Calculations on calcium metagermanate perovskite (space group Pnma, #62) (uniaxial strain ∥ [001]: +1%, transverse dimensions constant) with DFT (r2SCAN) yield a strain-induced change in total energy of 1.109 meV/atom and a longitudinal stress in uniaxial tension (+) or compression (−) of 3.417 GPa. Calculations on InGaBP3 (space group P3m1) (+1% biaxial strain in the (0001) plane) with MACE-MPA-0 (machine-learned potential) yield a strain-induced change in total energy of 1.468 meV/atom and a mean biaxial stress (tension positive) of 1.214 GPa. Calculations on RbK3Na4S4 (space group I4mm) (+3.6% shear strain between [100] and [001]) with PET-OMat-S (machine-learned potential) yield a strain-induced change in total energy of 1.311 meV/atom and a shear stress of 0.424 GPa. With rev-vdW-DF2, we obtain for Cd$_3$Zn$_2$Se$_3$STe (space group Cm, #8) (uniaxial strain ∥ [010]: -1%) a strain-induced change in total energy of 0.431 meV/atom and a longitudinal stress in uniaxial tension (+) or compression (−) of -0.498 GPa. With r²SCAN+D3(BJ)-ATM, we obtain for NaBC (space group P6$_3$/mmc, #194) (+3% biaxial strain parallel to (0001)) a strain-induced change in total energy of 28.68 meV/atom and a mean biaxial stress (tension positive) of 15.33 GPa. Calculations on CuZn$_3$Te$_4$ (space group P$\bar{4}$3m, #215) (-2% biaxial strain parallel to (110)) with hybrid DFT (HSE06) yield a strain-induced change in total energy of 5.111 meV/atom and a mean biaxial stress (tension positive) of -1.518 GPa. With DFT (PBEsol), we obtain for Mg2Cd4TeSSe4 (space group C2/m, No. 12) (ε_biax = -2.25% in the (001) plane) a strain-induced change in total energy of 8.397 meV/atom and a mean biaxial stress (tension positive) of -2.776 GPa. Calculations on wurtzite aluminum phosphide (space group P6$_3$mc, #186) (-1% biaxial strain parallel to (0001)) with DFT (r2SCAN) yield a strain-induced change in total energy of 2.663 meV/atom and a mean biaxial stress (tension positive) of -2.131 GPa. Calculations on ZnTe (space group P6422) (+1.5% uniaxial strain along [0001]) with PET-MAD-S 1.6 (machine-learned potential) yield a strain-induced change in total energy of 1.309 meV/atom and a longitudinal stress in uniaxial tension (+) or compression (−) of 1.100 GPa. Calculations on In$_3$Ga$_2$AsSb$_4$ (space group R3m, #160) (uniaxial strain ∥ [0001]: -2.25%, transverse dimensions constant) with DFT (r2SCAN) yield a strain-induced change in total energy of 5.011 meV/atom and a longitudinal stress in uniaxial tension (+) or compression (−) of -2.308 GPa. Calculations on Na$_2$SnGeCl$_6$ (space group R3, #146) (uniaxial strain ∥ [1$\bar{1}$00]: -1.5%) with DFT (r2SCAN) yield a strain-induced change in total energy of 0.184 meV/atom and a longitudinal stress in uniaxial tension (+) or compression (−) of -0.129 GPa. With DFT (PBEsol), we obtain for ordered In$_{0.25}$Al$_{0.75}$Sb (space group P3m1, #156) (+2% biaxial strain parallel to (11$\bar{2}$0)) a strain-induced change in total energy of 7.625 meV/atom and a mean biaxial stress (tension positive) of 1.979 GPa.